Simulation summary

Within DFT-r2SCAN, N_O point defect close to the interface of amorphous Al2O3 on amorphous InGaZnO4 (at a depth of 0.6 Å in amorphous InGaZnO4 from interface 2) (remark: one site in one model; a metastable level in HSE06; the glass itself may hold the carrier; includes a wider rearrangement of the stack; an unsure charge correction; the same calculation in HSE06 missed its lab check) is found to have a (+3/+2) charge transition level above the VBM of amorphous InGaZnO4 of 0.83 eV. In_Si point defect close to the interface of amorphous SiO2 on amorphous InGaZnO4 (z = 0.3 Å into a-SiO2 (z = 0 at interface 2), bonding neighbors: 4 O) was studied in DFT-HSE06 (remark: one site in one model; this method missed its lab check), where its (0/-1) charge transition level above the VBM of amorphous InGaZnO4 equals 0.84 eV, its energy from the 0/-1 transition level up to the amorphous InGaZnO4 CBM equals 1.79 eV, its (0/-1) charge transition level above the VBM of amorphous SiO2 equals 1.97 eV and its energy from the 0/-1 transition level up to the amorphous SiO2 CBM equals 5.50 eV. O_i near the a-HfO2/a-InGaZnO4 interface (at a depth of 5.5 Å in amorphous HfO2 from interface 2, bonded to 2 Hf + 1 O for q = +2 and to 3 Hf for q = -2) was studied in HISS (remark: one site in one model; a metastable level in HSE06; the defect moves or rebonds away from this site; its depth differs with its charge; the same calculation in HSE06 missed its lab check), where its (+2/+1) charge transition level above the VBM of amorphous InGaZnO4 equals 2.01 eV, its (+1/0) charge transition level above the VBM of amorphous InGaZnO4 equals 1.61 eV and its (0/-1) charge transition level above the VBM of amorphous InGaZnO4 equals 2.79 eV.